{"compound": "tetragonal ordered Hg0.8Cd0.2Te", "space_group": "I-4m2", "method": "PBEsol", "formation energy per atom [eV/atom]": -0.2}
{"compound": "tetragonal Sr4SnP", "space_group": "P4/mmm", "method": "PBEsol", "formation energy per atom [eV/atom]": -0.7}
{"compound": "MgCdZn2O4", "space_group": "Cmmm", "method": "r2SCAN", "formation energy per atom [eV/atom]": -1.8}
{"compound": "tetragonal ZrPdCu", "space_group": "I4mm", "method": "HSE06", "remark": "doubtful: it includes the strain energy of another functional's geometry", "formation energy per atom [eV/atom]": -0.6}
{"compound": "TaW2MoP4", "space_group": "P-6m2", "method": "r2SCAN", "formation energy per atom [eV/atom]": -0.6}
{"compound": "ZrZnGa2", "space_group": "P4/mmm", "method": "RPA@r2SCAN", "formation energy per atom [eV/atom]": -0.5}
{"compound": "cubic TiMo2Al", "space_group": "F-43m", "method": "vdW-DF-cx", "remark": "doubtful: it includes the strain energy of another functional's geometry", "formation energy per atom [eV/atom]": -0.2}
{"compound": "In4NP2As", "space_group": "Pmm2", "method": "rSCAN", "remark": "doubtful: it includes the strain energy of another functional's geometry", "formation energy per atom [eV/atom]": -0.2}
{"compound": "tetragonal HfRhPtSi", "space_group": "I-4m2", "method": "r2SCAN", "formation energy per atom [eV/atom]": -0.8}
{"compound": "monoclinic Mn2Fe3", "space_group": "C2/m", "method": "HSE06", "remark": "doubtful", "formation energy per atom [eV/atom]": 0.1}
{"compound": "rhombohedral Cs5H4F", "space_group": "R-3m", "method": "HSE06", "remark": "doubtful: it includes the strain energy of another functional's geometry", "formation energy per atom [eV/atom]": -0.7}
{"compound": "ZnNS3", "space_group": "C2/m", "method": "r2SCAN+D3(BJ)", "formation energy per atom [eV/atom]": 0.1}
{"compound": "TiPtZnIn", "space_group": "F-43m", "method": "r2SCAN", "formation energy per atom [eV/atom]": -0.5}
{"compound": "Y4CNO2", "space_group": "I4/mmm", "method": "optB88-vdW", "remark": "doubtful: it includes the strain energy of another functional's geometry", "formation energy per atom [eV/atom]": -2.4}
{"compound": "TaInSe2", "space_group": "P-6m2", "method": "HSE06", "formation energy per atom [eV/atom]": -0.8}
{"compound": "cubic AgTeF6", "space_group": "Fm-3m", "method": "vdW-DF-cx", "formation energy per atom [eV/atom]": -1.6}